According to transition-state theory on r²SCAN+rVV10, tetrakis(tert-butoxo)hafnium adsorbed on a full inhibitor layer of (dimethylamino)trimethylsilane (bound by SiMe3(NMe2) → SiC5H14N* + ½ H2; 1.9 per nm²) on bare Ru(0001) (1.57 nm² cell, gas at 10 Pa) (remark: not checked against measurements; with estimated vibrations) has a log10(equilibrium coverage) of the molecularly adsorbed species at 250 °C, as a fraction of sites and with reactions neglected of -10.2. At the transition-state theory on rev-vdW-DF2//r²SCAN+rVV10 level, the reaction [C3H2N2]H* + HfCl4 → [C3H2N2]HfCl3* + HCl at a full inhibitor layer of imidazole (bound by imidazole → C3H3N2* + ½ H2; 6.1 per nm²) on bare W(110) surface (in-plane cell area 1.48 nm², pressure of the gas 10 Pa) (remark: not checked against measurements; with estimated vibrations) shows a kB T² d ln k/dT for the reaction from the adsorbed state at 250 °C of 2.10 eV, a log10 of the forward rate constant from the adsorbed state (s⁻¹) at 250 °C of -7.1, a log10 kr (reverse reaction, kr in s⁻¹) at 250 °C of 10.7 and a decadic logarithm of the reaction probability per incident molecule at 250 °C of -17.3. At the r²SCAN+rVV10 level, the reaction Mo(CO)6 → Mo(CO)5* + CO* at a full inhibitor layer of acetylacetone (enol) (bound by Hacac → C5H7O2* + ½ H2; 3.4 per nm²) on clean (100)-oriented TiN surface (supercell area of 1.78 nm²) (remark: not checked against measurements) shows an ETS − E(separated reactants) of 1.22 eV, a shift of the transition-state energy by the inhibitor, inhibited less uninhibited surface, each at its best site of 2.30 eV and an energy change of reaction from isolated reactants to adsorbed products of 1.02 eV. According to r²SCAN+rVV10, the reaction [CHO2]* + HfCl4 → Cl* + [CHO2]HfCl3* at a full inhibitor layer of HCOOH (bound by HCOOH + OH* → CHO2* + H2O; 6.7 per nm²) on OH-terminated amorphous HfO2 (6.7 OH nm⁻²) (supercell area of 1.19 nm²) (remark: not checked against measurements; in the adsorbed product the ligand only bridges to the surface; one patch of a glass that a learned potential made) has an energy change of reaction from isolated reactants to adsorbed products of -1.31 eV. According to transition-state theory on optB88-vdW//r²SCAN+rVV10, the reaction O-H* + SiHCl3 → O-SiHCl2* + HCl on OH-terminated amorphous SiO2 (4.1 OH nm⁻²) (in-plane cell area 1.45 nm², pressure of the gas 10 Pa) (remark: r2SCAN+rVV10 missed its lab check on sticking probabilities; a lower path may exist; one patch of a glass that a learned potential made; the adsorbed and transition states count from slightly different forms of the surface; the reference surface relaxed to a lower form; the slab has a lower form) has a log10 of the net rate per site in s⁻¹ at 150 °C, for this reaction in the absence of competing ones of -3.7. According to transition-state theory on optB88-vdW//r²SCAN+rVV10, the reaction Ru(EtCp)2 → Ru(EtCp)* + EtCp* (Ru(EtCp)2 = bis(ethylcyclopentadienyl)ruthenium) on bare Cu(110) (1.08 nm² cell, gas at 10 Pa) (remark: r2SCAN+rVV10 missed its lab check on sticking probabilities; crowded by its periodic images; the saddle covers only part of the step; with estimated vibrations) has a log10 of the forward rate constant from the adsorbed state (s⁻¹) at 250 °C of 2.2.